DFT results

| Crystal | Space group | Case | Method | Remark | Lowest Γ-point phonon frequency excluding acoustic modes (imaginary reported as negative) [cm-1] |
|---|---|---|---|---|---|
| tetragonal barium titanate | - | +1.6% biaxial strain in the (100) plane | PET-OMAD-S (machine-learned potential) | - | -193.4 |
| Cs2Mg3N2S | P6/mmm | - | PET-OMat-S (machine-learned potential) | - | -101.7 |
| TaNb2N3 | R32 | -3% biaxial strain in the (0001) plane, other dimensions held | PET-MAD-S 1.6 (machine-learned potential) | - | 240.6 |
| LaMnCoGe2 | I-4m2 | - | PET-OMat-S (machine-learned potential) | not the ground state | 102.1 |